compound, symmetry, system, experiment, functional, remark, theoretical band-gap energy [eV]
BaCaSnBiO6, #216, at 6 GPa, -, r²SCAN, -, 0.00
chlorine, #12, -, -, DD-RSH-CAM, -, 4.85
titanium disulfide, #194, -, "TiS2 (CdI2 type, P-3m1): band gap = 0.3 eV (single crystal)", vdW-DF2, doubtful: so small a gap may close between the k-points, 0.08
ordered SnZn0.5Cd0.5Te2, #156, "+2% equibiaxial strain in (0001), other strain components zero", -, sX-LDA, -, 0.45
MgRuAl, Amm2, -, -, HSE06, -, 0.00
Ba2NiF6, #164, -, -, r²SCAN, -, 3.52
ordered Ba0.25Ca0.75O3, #5, -, -, r2SCAN0, -, 5.80
KVSe2O8, #12, -, -, r²SCAN, -, 0.63